Simulation summary

scalar-relativistic r2SCAN run on Sc–Re pair (neutral atoms, isolated), lowest electronic state obtained, classical binary collision, repulsive part of the potential only, scandium on rhenium at rest, incident energy in the lab frame (remark: not checked against measurements) finished: nuclear stopping cross section (at 124 eV) = 154 eV Å², nuclear stopping cross section (at 372 eV) = 303 eV Å², nuclear stopping cross section (at 1241 eV) = 576 eV Å², nuclear stopping cross section (at 3724 eV) = 920 eV Å²
scalar-relativistic r2SCAN run on an isolated pair of neutral Sn and Cs atoms, lowest electronic state found, classical scattering by the repulsive part of the potential, Cs striking Sn at rest, by laboratory energy (remark: not checked against measurements) finished: nuclear stopping cross section (at 212 eV) = 647 eV Å², nuclear stopping cross section (at 636 eV) = 1210 eV Å², nuclear stopping cross section (at 2120 eV) = 2260 eV Å², nuclear stopping cross section (at 6359 eV) = 3600 eV Å²
scalar-relativistic r2SCAN run on V–Ba pair (neutral atoms, isolated), lowest electronic state obtained, classical binary collision, repulsive part of the potential only, barium on vanadium at rest, incident energy in the lab frame (remark: not checked against measurements) finished: nuclear stopping cross section (at 370 eV) = 667 eV Å², nuclear stopping cross section (at 1109 eV) = 1240 eV Å², nuclear stopping cross section (at 3696 eV) = 2170 eV Å², nuclear stopping cross section (at 11087 eV) = 3390 eV Å²
scalar-relativistic r2SCAN run on Ne–Ru pair (neutral atoms, isolated), lowest electronic state obtained, classical binary collision, repulsive part of the potential only, ruthenium on neon at rest, incident energy in the lab frame (remark: not checked against measurements) finished: nuclear stopping cross section (at 601 eV) = 520 eV Å², nuclear stopping cross section (at 1803 eV) = 901 eV Å², nuclear stopping cross section (at 6008 eV) = 1530 eV Å², nuclear stopping cross section (at 18025 eV) = 2150 eV Å²
scalar-relativistic r2SCAN run on Ga–Y pair (neutral atoms, isolated), lowest electronic state obtained, classical binary collision, repulsive part of the potential only, yttrium on gallium at rest, incident energy in the lab frame (remark: not checked against measurements) finished: nuclear stopping cross section (at 228 eV) = 479 eV Å², nuclear stopping cross section (at 683 eV) = 872 eV Å², nuclear stopping cross section (at 2275 eV) = 1590 eV Å², nuclear stopping cross section (at 6825 eV) = 2530 eV Å²
scalar-relativistic r2SCAN run on Sn–Ba pair (neutral atoms, isolated), lowest electronic state obtained, classical binary collision, repulsive part of the potential only, barium on tin at rest, incident energy in the lab frame (remark: not checked against measurements) finished: nuclear stopping cross section (at 216 eV) = 655 eV Å², nuclear stopping cross section (at 647 eV) = 1220 eV Å², nuclear stopping cross section (at 2157 eV) = 2280 eV Å², nuclear stopping cross section (at 6470 eV) = 3650 eV Å²
scalar-relativistic r2SCAN run on Na–As pair (neutral atoms, isolated), lowest electronic state obtained, classical binary collision, repulsive part of the potential only, arsenic on sodium at rest, incident energy in the lab frame (remark: not checked against measurements) finished: nuclear stopping cross section (at 426 eV) = 444 eV Å², nuclear stopping cross section (at 1278 eV) = 790 eV Å², nuclear stopping cross section (at 4259 eV) = 1280 eV Å², nuclear stopping cross section (at 12777 eV) = 1750 eV Å²
scalar-relativistic r2SCAN run on N–Br pair (neutral atoms, isolated), lowest electronic state obtained, classical binary collision, repulsive part of the potential only, bromine on nitrogen at rest, incident energy in the lab frame (remark: not checked against measurements) finished: nuclear stopping cross section (at 670 eV) = 429 eV Å², nuclear stopping cross section (at 2011 eV) = 748 eV Å², nuclear stopping cross section (at 6705 eV) = 1140 eV Å², nuclear stopping cross section (at 20114 eV) = 1490 eV Å²
scalar-relativistic r2SCAN run on Fe–Sn pair (neutral atoms, isolated), lowest electronic state obtained, classical binary collision, repulsive part of the potential only, iron on tin at rest, incident energy in the lab frame (remark: not checked against measurements) finished: nuclear stopping cross section (at 147 eV) = 283 eV Å², nuclear stopping cross section (at 441 eV) = 528 eV Å², nuclear stopping cross section (at 1470 eV) = 933 eV Å², nuclear stopping cross section (at 4411 eV) = 1490 eV Å²
scalar-relativistic r2SCAN run on Na–Tc pair (neutral atoms, isolated), lowest electronic state obtained, classical binary collision, repulsive part of the potential only, sodium on technetium at rest, incident energy in the lab frame (remark: not checked against measurements) finished: nuclear stopping cross section (at 123 eV) = 130 eV Å², nuclear stopping cross section (at 370 eV) = 221 eV Å², nuclear stopping cross section (at 1235 eV) = 365 eV Å², nuclear stopping cross section (at 3704 eV) = 516 eV Å²
scalar-relativistic r2SCAN run on an isolated pair of neutral O and Ru atoms, lowest electronic state found, classical scattering by the repulsive part of the potential, O striking Ru at rest, by laboratory energy (remark: not checked against measurements) finished: nuclear stopping cross section (at 116 eV) = 66.8 eV Å², nuclear stopping cross section (at 347 eV) = 127 eV Å², nuclear stopping cross section (at 1158 eV) = 221 eV Å², nuclear stopping cross section (at 3475 eV) = 302 eV Å²
scalar-relativistic r2SCAN run on Sc–Bi pair (neutral atoms, isolated), lowest electronic state obtained, classical binary collision, repulsive part of the potential only, bismuth on scandium at rest, incident energy in the lab frame (remark: not checked against measurements) finished: nuclear stopping cross section (at 565 eV) = 845 eV Å², nuclear stopping cross section (at 1695 eV) = 1530 eV Å², nuclear stopping cross section (at 5649 eV) = 2710 eV Å², nuclear stopping cross section (at 16946 eV) = 4260 eV Å²
scalar-relativistic r2SCAN run on Pd–Pt pair (neutral atoms, isolated), lowest electronic state obtained, classical binary collision, repulsive part of the potential only, palladium on platinum at rest, incident energy in the lab frame (remark: not checked against measurements) finished: nuclear stopping cross section (at 155 eV) = 369 eV Å², nuclear stopping cross section (at 464 eV) = 734 eV Å², nuclear stopping cross section (at 1546 eV) = 1450 eV Å², nuclear stopping cross section (at 4637 eV) = 2470 eV Å²
scalar-relativistic r2SCAN run on Si–Cr pair (neutral atoms, isolated), lowest electronic state obtained, classical binary collision, repulsive part of the potential only, silicon on chromium at rest, incident energy in the lab frame (remark: not checked against measurements) finished: nuclear stopping cross section (at 154 eV) = 213 eV Å², nuclear stopping cross section (at 462 eV) = 379 eV Å², nuclear stopping cross section (at 1540 eV) = 579 eV Å², nuclear stopping cross section (at 4620 eV) = 781 eV Å²
scalar-relativistic r2SCAN run on O–La pair (neutral atoms, isolated), lowest electronic state obtained, classical binary collision, repulsive part of the potential only, oxygen on lanthanum at rest, incident energy in the lab frame (remark: not checked against measurements; the basis may hold a barely bound electron too tightly) finished: nuclear stopping cross section (at 3346 eV) = 266 eV Å²
scalar-relativistic r2SCAN run on S–W pair (neutral atoms, isolated), lowest electronic state obtained, classical binary collision, repulsive part of the potential only, tungsten on sulfur at rest, incident energy in the lab frame (remark: not checked against measurements) finished: nuclear stopping cross section (at 673 eV) = 687 eV Å², nuclear stopping cross section (at 2020 eV) = 1280 eV Å², nuclear stopping cross section (at 6734 eV) = 2270 eV Å², nuclear stopping cross section (at 20203 eV) = 3490 eV Å²
scalar-relativistic r2SCAN run on Mg–I pair (neutral atoms, isolated), lowest electronic state obtained, classical binary collision, repulsive part of the potential only, magnesium on iodine at rest, incident energy in the lab frame (remark: not checked against measurements) finished: nuclear stopping cross section (at 119 eV) = 128 eV Å², nuclear stopping cross section (at 357 eV) = 225 eV Å², nuclear stopping cross section (at 1192 eV) = 378 eV Å², nuclear stopping cross section (at 3575 eV) = 531 eV Å²
scalar-relativistic r2SCAN run on Co–Pt pair (neutral atoms, isolated), lowest electronic state obtained, classical binary collision, repulsive part of the potential only, platinum on cobalt at rest, incident energy in the lab frame (remark: not checked against measurements) finished: nuclear stopping cross section (at 431 eV) = 640 eV Å², nuclear stopping cross section (at 1293 eV) = 1260 eV Å², nuclear stopping cross section (at 4310 eV) = 2440 eV Å², nuclear stopping cross section (at 12931 eV) = 4130 eV Å²
scalar-relativistic r2SCAN run on an isolated pair of neutral Kr and Hg atoms, lowest electronic state found, classical scattering by the repulsive part of the potential, Kr striking Hg at rest, by laboratory energy (remark: not checked against measurements) finished: nuclear stopping cross section (at 142 eV) = 314 eV Å², nuclear stopping cross section (at 425 eV) = 600 eV Å², nuclear stopping cross section (at 1418 eV) = 1140 eV Å², nuclear stopping cross section (at 4253 eV) = 1870 eV Å²
scalar-relativistic r2SCAN run on Be–Se pair (neutral atoms, isolated), lowest electronic state obtained, classical binary collision, repulsive part of the potential only, selenium on beryllium at rest, incident energy in the lab frame (remark: not checked against measurements) finished: nuclear stopping cross section (at 976 eV) = 366 eV Å², nuclear stopping cross section (at 2929 eV) = 568 eV Å², nuclear stopping cross section (at 9763 eV) = 820 eV Å², nuclear stopping cross section (at 29288 eV) = 939 eV Å²
scalar-relativistic r2SCAN run on Br–Tc pair (neutral atoms, isolated), lowest electronic state obtained, classical binary collision, repulsive part of the potential only, technetium on bromine at rest, incident energy in the lab frame (remark: not checked against measurements) finished: nuclear stopping cross section (at 223 eV) = 510 eV Å², nuclear stopping cross section (at 668 eV) = 976 eV Å², nuclear stopping cross section (at 2225 eV) = 1750 eV Å², nuclear stopping cross section (at 6676 eV) = 2760 eV Å²
scalar-relativistic r2SCAN run on Li–Sb pair (neutral atoms, isolated), lowest electronic state obtained, classical binary collision, repulsive part of the potential only, antimony on lithium at rest, incident energy in the lab frame (remark: not checked against measurements) finished: nuclear stopping cross section (at 1854 eV) = 422 eV Å², nuclear stopping cross section (at 5563 eV) = 670 eV Å², nuclear stopping cross section (at 18545 eV) = 928 eV Å², nuclear stopping cross section (at 55634 eV) = 1110 eV Å²
scalar-relativistic r2SCAN run on Cl–Mn pair (neutral atoms, isolated), lowest electronic state obtained, classical binary collision, repulsive part of the potential only, chlorine on manganese at rest, incident energy in the lab frame (remark: not checked against measurements) finished: nuclear stopping cross section (at 165 eV) = 241 eV Å², nuclear stopping cross section (at 494 eV) = 429 eV Å², nuclear stopping cross section (at 1645 eV) = 723 eV Å², nuclear stopping cross section (at 4936 eV) = 1010 eV Å²
scalar-relativistic r2SCAN run on an isolated pair of neutral Co and Ni atoms, lowest electronic state found, classical scattering by the repulsive part of the potential, Co striking Ni at rest, by laboratory energy (remark: not checked against measurements) finished: nuclear stopping cross section (at 200 eV) = 315 eV Å², nuclear stopping cross section (at 601 eV) = 591 eV Å², nuclear stopping cross section (at 2004 eV) = 1060 eV Å², nuclear stopping cross section (at 6012 eV) = 1700 eV Å²